Calculated properties

crystal	symmetry	system	theory	remark	result	experiment
AlNdTeO₆	P3̄1c	-	HSE06	4f levels left out	computed E_g (direct) 5.73 eV	-
MgZnTe2	Pmn21	-	HSE06	-	computed E_g (direct) 2.70 eV; computed band-gap energy (incl. SOC) 2.42 eV	-
OsK₄O₅	C2	-	r2SCAN	-	computed E_g (direct) 1.34 eV	-
Zn3MnSe4	P-43m	-	HSE06	-	computed E_g (direct) 2.41 eV; computed band-gap energy (incl. SOC) 2.34 eV	-
Zn₃As₂O₆	P2₁/c	-	HSE06	-	computed E_g (direct) 5.15 eV	-
Mo₃RbCl₇	C2/c	-	r2SCAN+U+rVV10	-	computed E_g (direct) 3.16 eV; computed band-gap energy (incl. SOC) 3.15 eV	-
Sc₂GeS₄	Pnma	-	HSE06	-	computed E_g (direct) 1.99 eV; computed band-gap energy (incl. SOC) 1.87 eV; mass density 3.29 g/cm3; energy relative to competing phases 82 meV atom⁻¹	-
LiAsO₃	R3c	without spin polarization	HSE06	-	computed E_g (direct) 3.63 eV; mass density 5.13 g/cm3	LiAsO3 (C2/c): density 3.66 g/cm³ (single crystal, pycnometry)